Simulation summary

At the r²SCAN molecular dynamics level, the recoil ejection of Al from the surface of aluminum (100) (clean starting surface, added fluorine coverage 12.6 nm⁻²) (kick along the outward normal to the Al atom, which has 6 Al-F and 2 Al-Al bonds to the surface and lies 1.16 Å below the highest atom, 1.27 nm² cell at 0 K, one trajectory after a recoil of 13.11 eV) shows a height of the Al atom above its initial position at 5.74 fs of 0.54 Å, a height of the Al atom above its initial position at 12.86 fs of 1.06 Å, a height of the Al atom above its initial position at 20.32 fs of 1.51 Å, a height of the Al atom above its initial position at 30.25 fs of 2.04 Å, a height of the Al atom above its initial position at 40.91 fs of 2.58 Å and a height of the Al atom above its initial position at 50.21 fs of 3.03 Å.